With SCAN+rVV10, we obtain for the (100) surface of monoclinic TaCsSBr4 (space group C2) (film thickness 11.3 Å) an electron affinity of 4.53 eV.
With PBEsol+D3(BJ), we obtain for a Te dopant on a S site in a sheet of BiInS (1 of 12 replaced) an electron affinity of 3.46 eV.
Calculations on a freestanding sheet of orthorhombic bismuth telluride (Bi2Te3) (space group Pnma) (2 monolayers) with r²SCAN+rVV10 yield an electron affinity of 4.18 eV. Measurements on Bi2Te3 (R-3m) find an electron affinity of 5.2 eV.
Calculations on a neutral missing O atom (next to 3 Pt) in a sheet of Pt3MnO8 (36 atoms per supercell) with PBEsol (remark: not the ground state) yield an electron affinity of 6.12 eV.
With r2SCAN, we obtain for the (010) surface of monoclinic Zn2Fr2Te3 (space group C2/m) (film thickness 6.7 Å) (remark: doubtful: the cell's symmetry or starting geometry may have kept it from a lower structure) an electron affinity of 2.23 eV.
With HISS, we obtain for the (10-10) surface of CdSn3Se4 (space group R-3m) (3.6 Å film) an electron affinity of 4.30 eV.
Calculations on the (010) surface of Ga3Al2P4Sb (space group Imm2) (7.9 Å film) with LDA yield an electron affinity of 4.37 eV.
With LDA, we obtain for a freestanding sheet of triclinic Re2SSe3 (space group P-1) (2 monolayers) an electron affinity of 4.23 eV.
With HSE06, we obtain for the (100) surface of YScInN3 (space group P4/nmm) (9.9 Å film) an electron affinity of 2.65 eV.
With LDA, we obtain for the (001) surface of ZnGeO3 (space group Pnma) (10.0 Å film) an electron affinity of 5.73 eV.
Calculations on the (001) surface of monoclinic ZnCsBr3 (space group C2/m) (film thickness 5.8 Å) with PBEsol yield an electron affinity of 2.22 eV.
With PBEsol, we obtain for the (100) surface of orthorhombic AuRbSe (space group Cmcm) (film thickness 13.5 Å) an electron affinity of 2.69 eV.
Calculations on a neutral Te vacancy (site 1 of 3) in a sheet of Sb4Se3Te3 (20-atom cell) with LDA (remark: doubtful) yield an electron affinity of 4.89 eV.
Calculations on a freestanding sheet of monoclinic TlHCl2 (space group P2_1/m) (1-layer) with LDA yield an electron affinity of 3.49 eV.
With r2SCAN, we obtain for the (100) surface of Mg3ZnO4 (space group Imm2) (5.2 Å film) an electron affinity of 2.48 eV.
With HSE06, we obtain for the (010) surface of monoclinic HgCd2Te3 (space group Cc) (film thickness 6.9 Å) an electron affinity of 3.71 eV.